Computed values

We ran HSE06 on Pb₄Cd₂Se₅Te (space group P-3m1) (under biaxial strain of -0.75% in the (0001) plane) (remark: without LO-TO splitting) and found that its top zone-centre optical mode is 158 cm⁻¹. When AuAsO₂ (space group P2₁/m) is calculated with r2SCAN (remark: doubtful: it relaxed to a cell whose proportions differ from the given one's by over 8%), the vt (polycrystal) is 1.180 km s⁻¹ and the Debye temperature from elastic constants is 157.2 K. We ran r2SCAN on rock-salt PbSe (space group Fm-3m) and found that its highest Γ-point phonon frequency of the simulation cell is 149.4 cm⁻¹. When TiMo₂Al₉ (space group Fmmm) is calculated with HSE06, the mean atomic volume is 15.0 Å^3/atom.